Simulation summary

formula  space group  system  measured  functional  remark  result
cyclo[CH2CH2CH2CH2CH2CH2CHCH] adsorbed on Rh(211)  -  -  -  rev-vdW-DF2  -  shortest bond from adsorbate C to surface Rh 2.12 Å; longest C-C bond length within the adsorbate 1.54 Å
loss of one H atom from adsorbed CH3OH to the Ir(111) surface, leaving CH2OH* and H*, at a fluorine precoverage of 13.6 atoms per nm²  -  A = 1.03 nm²  -  harmonic transition-state theory on rev-vdW-DF2  this method missed its lab check on clean surfaces' barriers  log10 of the forward rate constant in s⁻¹ (200 °C) 6.3; log10 of the forward rate constant in s⁻¹ (300 °C) 7.3; log10 of the forward rate constant in s⁻¹ (400 °C) 8.1; log10 of the backward rate constant in s⁻¹ (300 °C, per site at unit coverages) 7.4
WF5Cl → WF5 + Cl (gas phase)  -  -  -  CCSD(T)//ωB97X-D3(BJ)  not checked against measurements; some of this molecule's thresholds have a large triples correction  bond dissociation energy at 0 K 3.21 eV
substitutional Re at the Mo site in a freestanding 2H-MoS2 monolayer under a tensile biaxial strain of 4%  -  -  -  rev-vdW-DF2  depends on the cell's size; a lower bound, as the guest's own compounds aren't counted; not checked against measurements  formation energy when neutral (Mo-rich, with Re from hcp Re) 1.62 eV; formation energy when neutral (S-rich, with Re from hcp Re) -0.92 eV
BaNi2Si2  Cmcm  r2SCAN structure, axes b < a < c  -  r²SCAN  -  ballistic conductance per area (across the (001) plane) 0.286 ×10¹⁵ S/m²; ballistic conductance per area (across the (100) plane) 0.275 ×10¹⁵ S/m²; ballistic conductance per area (across the (010) plane) 0.295 ×10¹⁵ S/m²; ballistic conductance per area (across the (110) plane) 0.288 ×10¹⁵ S/m²; ballistic conductance per area (across the (101) plane) 0.298 ×10¹⁵ S/m²; ballistic conductance per area (across the (011) plane) 0.322 ×10¹⁵ S/m²
cubic AsRh2  Fm-3m  -  a = 5.674 Å (α, anti-CaF2 type (C1))  PBEsol  -  lattice constant a 5.6644 Å
α-aluminium oxide  R-3c  Nb_Al center, charge state +2, free-carrier scattering neglected, directionally averaged  -  r2SCAN + T-matrix and Boltzmann transport  this method missed its lab check on dopants that give free carriers; the defect's scattering is probably a little low; may not be converged in the phonon mesh  threshold defect concentration (lowering the lattice thermal conductivity at 300 K by 10%) 2e+19 cm⁻³; threshold defect concentration (lowering the lattice thermal conductivity at 300 K by 50%) 3.6e+20 cm⁻³
bixbyite indium sesquioxide  -  interstitial sodium diffusion, path: the lowest for long-range travel, charge +1  -  r²SCAN  not checked against measurements  migration barrier 1.23 eV
CsCl-structure NiAl(100) (Al-terminated) with one Si_ads per cell  -  surface cell area 131 Å²  -  r2SCAN + Boltzmann transport  this method missed its lab check on pure metals  diffuseness 1 - p of electron scattering (share of drift momentum lost, 0 if specular) 0.216; added resistivity times thickness per surface of a thick film 2.45 μΩ cm nm; diffuse-scattering cross-section per defect 25.3 Å²; rise in resistivity times thickness over the clean surface's, scaled to one defect per nm² 2.88 μΩ cm nm
isolated neutral Nb–Hg atom pair  -  lowest electronic state identified  -  scalar-relativistic r2SCAN  -  energy of the next electron configuration found above the lowest (0.4 Å apart) 0.26 eV; energy of the next electron configuration found above the lowest (0.45 Å apart) 0.68 eV; energy of the next electron configuration found above the lowest (0.5 Å apart) 0.54 eV; energy of the next electron configuration found above the lowest (0.6 Å apart) 0.09 eV; energy of the next electron configuration found above the lowest (0.7 Å apart) 0.33 eV; energy of the next electron configuration found above the lowest (0.8 Å apart) 0.09 eV
lone aluminum (Al) atom on free-standing pristine graphene, lattice stretched 6% in both in-plane directions  -  TS for passing through the sheet  -  r2SCAN+rVV10  -  distance from the sheet's mid-plane 0.00 Å; Bader charge of Al 2.41 e; Hirshfeld moment of Al 0.08 μB; net spin moment 1 μB; shortest Al-C distance 1.82 Å; deformation energy of the sheet 9.99 eV
In-Ga-Zn oxide (amorphous, 1:3:2 metal atomic ratio)  -  In atom (neighbours O at 2.10, 2.11, 2.17, 2.17, 2.26 and 2.29 Å; nearest metal Ga at 2.93 Å; 5.03 Å from the defect) at an O vacancy holding one H (charge 0; as H on metal; the missing O was bonded to 1 In, 1 Ga and 1 Zn; nearest metals Zn at 1.8 Å, Ga at 1.8 Å, In at 2.5 Å, Ga at 3.1 Å and Zn at 3.2 Å)  -  LAK on r2SCAN geometries  a learned potential made the glass; this form is never the stable one in HSE06  net s spin on the atom (in its PAW sphere) 0.003 electrons; net p spin on the atom (in its PAW sphere) 0.002 electrons; net d spin on the atom (in its PAW sphere) 0.001 electrons
gaseous Pb(NH2)4  -  -  -  PBE0-D3(BJ)  -  Pb-N distance (centre to ligand) 2.130 Å; intrinsic atomic orbital charge on the central Pb 1.39 e; Bader charge on the central Pb 1.72 e
alpha-quartz silicon dioxide  -  F_i-Al_Si pair, charge +1, spin 1/2, about C1 symmetry, nucleus: Si with 4 O at 1.59 to 1.66 Å, 1.66 Å from the atom with the most spin  -  r2SCAN on HSE06 geometries  a lower, rearranged state exists; HSE06, which gave the structure, may spread the hole too far  net spin on the atom (in its Voronoi cell) -0.011 electrons
In-Ga-Zn oxide (amorphous, 2:1:2 metal atomic ratio)  -  O atom (bonded to 1 In, 1 Ga and 2 Zn; 2.85 Å from the defect) at interstitial H (charge -1; as H on metal; nearest metals Zn at 1.8 Å, In at 1.8 Å, Zn at 3.0 Å, Ga at 3.0 Å and In at 3.0 Å)  -  LAK on r2SCAN geometries  such values missed their lab check; a learned potential made the glass; usually not the lowest form at this charge; includes a lasting rearrangement of the glass  quadrupole coupling C_Q of ¹⁷O -1.31 MHz
gas-phase dissociation NsBu2⁻ → CH3CH2CHNCH(CH3)CH2CH3 + CH3⁻  -  parent molecule: di-sec-butylaminyl radical  -  ωB97M-V//ωB97X-D3(BJ)  not checked against measurements  dissociation energy at 0 K 1.59 eV
amorphous InGaZnO4 generated with a cooling rate of 270 K/ps  -  O atom (neighbours Ga at 2.06 Å (which has 5 O), Zn at 2.12 Å (4 O), In at 2.22 Å (5 O), In at 2.41 Å (4 O), In at 2.55 Å (5 O); 5.05 Å from the defect) at an O vacancy holding one H (charge 0; as H on metal; the missing O was bonded to 1 In, 1 Ga and 1 Zn; nearest metals Zn at 1.4 Å, Ga at 2.0 Å, In at 3.0 Å, In at 3.2 Å and Ga at 3.3 Å)  -  LAK on r2SCAN geometries  not checked against measurements; a learned potential made the glass; it may ionize in a larger cell; this form is never the stable one in HSE06  isotropic ¹⁷O hyperfine coupling -91.0 MHz; principal ¹⁷O hyperfine value (smallest in size) -76.0 MHz; principal ¹⁷O hyperfine value (middle in size) -76.0 MHz; principal ¹⁷O hyperfine value (largest in size) -120 MHz
*SiH2CH3 → *SiHCH3 + *H over Ru(0001)  -  -  -  rev-vdW-DF2  this method missed its lab check; a bond is so stretched that an adsorbate may be little more than its pieces  activation barrier from the adsorbed reactant 0.15 eV
aniline adsorbed on hydroxylated wurtzite ZnO(10-10), with 3.0 terminal OH, 3.0 bridging OH and 3.0 H2O per nm²  -  molecular adsorption, coverage 0.75 nm⁻²  -  r2SCAN+rVV10  -  deformation energy of the surface 0.49 eV; deformation energy of the adsorbate 0.02 eV; interaction energy of the deformed adsorbate and surface -1.37 eV; nonlocal dispersion term of the adsorption energy -0.35 eV
bare β-Si3N4(0001)  -  C atom (in CH3; bonded to 3 H, and to Si of the surface; one of 3 alike) of reacted InMe3 (split into In (on N) and 3 × CH3 (on Si)), coverage 0.67 per nm²  -  PBEsol ΔSCF on r2SCAN+rVV10 geometries  its lab check passed, but had no case like this; the surface is metastable, as it has a lower form; other products may be lower  core-level C 1s binding energy (from the vacuum level of the adsorbate-free surface, calibrated to one measured line) 289.56 eV
rhombohedral Al5Mo  R-3c  aluminum-on-molybdenum-site plus molybdenum monovacancy pair  -  r²SCAN  not checked against measurements; uses lower magnetic states in which it wasn't relaxed  binding energy (positive if they attract) (Mo vacancy and Al on Mo's site) 0.09 eV
Si(100)-(2×1) surface with every surface dimer terminated by one H per atom  -  etch step (*Ge)2(*SiH)SiH + H2O2(g) → (*Ge)(*SiH)SiH(OH) + *Ge(OH) (H2O2 breaking the Si-Ge back bond; Ge in place of two of the site's Si neighbours), cell area 1.18 nm²  -  RPBE//r2SCAN+rVV10  r2SCAN+rVV10 missed its lab check on barriers; a lower path may exist; a structure isn't fully relaxed  activation barrier (from the adsorbed state) 0.93 eV; transition-state energy (relative to the separated reactants) 1.08 eV; reverse barrier 3.69 eV; overall barrier (largest rise from any state to a later one) 1.08 eV
splitting of surface-bound Mo(NH3)F6 into surface-bound Mo(NH3)F5 and one fluorine adatom on the (001) face of beta-Mo2N terminated by molybdenum and nitrogen  -  -  -  optB88-vdW//rev-vdW-DF2  the same calculation in rev-vdW-DF2 missed its lab check; the program warned about an electronic state  activation barrier from the adsorbed reactant 0.17 eV
perovskite SrTiO3 with 2 N for O and 1 O vacancy in 8 formula units  -  lowest arrangement found, stress-free, space group P1  -  PBEsol  not checked against measurements  calculated band gap 1.40 eV
wurtzite GaN with In on 33.3% of the cation sites  -  (0001) film at 0% biaxial strain, one quasi-random Ga32In16N48 cell  -  HSE06 on r2SCAN+rVV10 geometries  this method missed its lab check  calculated band gap (counting any defect levels) 2.11 eV
the gas-phase dissociative ionization e⁻ + HfCl(OH)3 → Hf(OH)3 + Cl⁺ + 2 e⁻  -  -  -  B2GP-PLYP-D3(BJ)//ωB97X-D3(BJ)  not checked against measurements  thermochemical threshold energy at 0 K 18.27 eV
Ag  Fm-3m  Ti on Ag's site  -  RPBE  -  local moment on the solute 1.3 μB; change in the total moment from the defect 1.8 μB
one Li atom on suspended single-layer 1H-TaS2 with one O substituting for S on the upper side  -  -  -  r2SCAN+rVV10 on rev-vdW-DF2 geometries  this method missed its lab check; noisy, as this method makes the sheet falsely magnetic  binding energy (at its deepest site, against the free atom, positive if bound) 3.82 eV; energy relative to the free atom (at the transition state for passing through) 0.41 eV; energy relative to an adatom on the pristine sheet (at its deepest site) -0.30 eV; energy relative to an adatom on the pristine sheet (at the transition state for passing through) 3.93 eV
hexagonal carborundum (SiC)  P63mc  polytype 4H, tensile axis [2-1-13], other σij = 0  -  r²SCAN  -  volume change (at 15% tensile strain) 12.4 %; volume change (at 16.5% tensile strain) 13.7 %; volume change (at 17.5% tensile strain) 14.6 %; volume change (at 18.8% tensile strain) 15.9 %; volume change (at 20% tensile strain) 17.2 %
GaAs (F-43m) with Si on 3.12% of the Ga sites (6.9×10²⁰ cm⁻³)  -  periodic array of neutral dopants, at the undoped r2SCAN lattice, no spin-orbit coupling  -  TASK on r2SCAN geometries  not checked against measurements  energy of the conduction valley at L relative to the band edge (undoped host) 0.337 eV; change on doping in the energy of the conduction valley at L relative to the band edge 0.014 eV
reaction Ti(CH3CH(CH3)O)3(CH3C(CH3)O)* → Ti(CH3CH(CH3)O)3* + CH3C(CH3)O* on Al-terminated γ-TiAl(110)  -  -  -  harmonic transition-state theory on optB88-vdW//rev-vdW-DF2  the same calculation in rev-vdW-DF2 missed its lab check on barriers; the barrier may be too low, as DFT didn't follow the whole path  log10 of the forward rate constant in s⁻¹ (200 °C) 2.1; log10 of the forward rate constant in s⁻¹ (300 °C) 4.1; log10 of the forward rate constant in s⁻¹ (400 °C) 5.5; log10 of the backward rate constant in s⁻¹ (300 °C, per site at unit coverages) 2.9
gaseous Ru(allyl)2⁺  -  cation of: bis(allyl)ruthenium  -  ωB97M-V//ωB97X-D3(BJ)  -  ground-state spin multiplicity 2